At the transition-state theory on PBEsol with r2SCAN+rVV10's prefactor level, a single P adatom on Au(100) (remark: the same calculation in r2SCAN+rVV10 missed its lab check on barriers) shows a rate per path of hopping in the easiest direction (25 °C) of 8.1e-06 s⁻¹, a rate per path of hopping in the easiest direction (100 °C) of 0.029 s⁻¹, a rate per path of hopping in the easiest direction (250 °C) of 320 s⁻¹ and a rate per path of hopping in the easiest direction (400 °C) of 55000 s⁻¹.
At the transition-state theory on RPBE with r2SCAN+rVV10's prefactor level, one adsorbed Au atom on a (0001)-oriented Ru substrate compressed by 3% along both in-plane directions (remark: not checked against measurements; only a scale, as the barrier is under 3 kT) shows a rate per path of hopping in the easiest direction (100 °C) of 8.5e+10 s⁻¹, a rate per path of hopping in the easiest direction (250 °C) of 1.7e+11 s⁻¹ and a rate per path of hopping in the easiest direction (400 °C) of 2.5e+11 s⁻¹.
According to transition-state theory on PBEsol with r2SCAN+rVV10's prefactor, a chromium adatom on platinum (100) (remark: the same calculation in r2SCAN+rVV10 missed its lab check on barriers) has a rate per path of hopping in the easiest direction (25 °C) of 4.2e-06 s⁻¹, a rate per path of hopping in the easiest direction (100 °C) of 0.017 s⁻¹, a rate per path of hopping in the easiest direction (250 °C) of 230 s⁻¹ and a rate per path of hopping in the easiest direction (400 °C) of 44000 s⁻¹.
At the transition-state theory on PBEsol with r2SCAN+rVV10's prefactor level, a single V adatom on Ir(100) (remark: the same calculation in r2SCAN+rVV10 missed its lab check on barriers) shows a rate per path of hopping in the easiest direction (25 °C) of 2.4e-06 s⁻¹, a rate per path of hopping in the easiest direction (100 °C) of 0.012 s⁻¹, a rate per path of hopping in the easiest direction (250 °C) of 190 s⁻¹ and a rate per path of hopping in the easiest direction (400 °C) of 41000 s⁻¹.
According to transition-state theory on PBEsol with r2SCAN+rVV10's prefactor, a single Ru adatom on Cu(111) with 0.25 ML Au substituted into the top layer (remark: not checked against measurements; the added element's arrangement is assumed) has a rate per path of hopping in the easiest direction (25 °C) of 1.4e+07 s⁻¹, a rate per path of hopping in the easiest direction (100 °C) of 1.6e+08 s⁻¹, a rate per path of hopping in the easiest direction (250 °C) of 2.7e+09 s⁻¹ and a rate per path of hopping in the easiest direction (400 °C) of 1.3e+10 s⁻¹.
According to transition-state theory on r2SCAN+rVV10, a single W adatom on Al(111) with 0.25 ML Ru substituted into the top layer (remark: not checked against measurements; the adatom is metastable, as it's lower once it enters or rearranges the surface; the adatom is partly embedded, or the surface buckles under it; functionals disagree on its spin; the added element's arrangement is assumed) has a rate per path of hopping in the easiest direction (25 °C) of 2.6e-32 s⁻¹, a rate per path of hopping in the easiest direction (100 °C) of 2.2e-23 s⁻¹, a rate per path of hopping in the easiest direction (250 °C) of 3.1e-13 s⁻¹ and a rate per path of hopping in the easiest direction (400 °C) of 1.3e-07 s⁻¹.
According to transition-state theory on rev-vdW-DF2 with r2SCAN+rVV10's prefactor, a lone Sn adatom on pristine Si(100) (asymmetric dimers, p(2×2) periodicity) (remark: the same calculation in r2SCAN+rVV10 missed its lab check on barriers; assumes that the spin changes freely along the path) has a rate per path of hopping in the easiest direction (25 °C) of 8900 s⁻¹, a rate per path of hopping in the easiest direction (100 °C) of 440000 s⁻¹, a rate per path of hopping in the easiest direction (250 °C) of 3.8e+07 s⁻¹ and a rate per path of hopping in the easiest direction (400 °C) of 4.4e+08 s⁻¹.
According to transition-state theory on RPBE with PBEsol's prefactor, a hydrogen adatom on rhodium (110) (remark: the same calculation in r2SCAN+rVV10 missed its lab check on barriers; only a scale, as the barrier is under 3 kT) has a rate per path of hopping in the easiest direction (400 °C) of 1e+12 s⁻¹.
According to transition-state theory on rev-vdW-DF2 with r2SCAN+rVV10's prefactor, a single Ni adatom on 4H-SiC(0001), with one H on each top Si atom (remark: the same calculation in r2SCAN+rVV10 missed its lab check on barriers) has a rate per path of hopping in the easiest direction (25 °C) of 780000 s⁻¹, a rate per path of hopping in the easiest direction (100 °C) of 1.8e+07 s⁻¹, a rate per path of hopping in the easiest direction (250 °C) of 6.8e+08 s⁻¹ and a rate per path of hopping in the easiest direction (400 °C) of 5e+09 s⁻¹.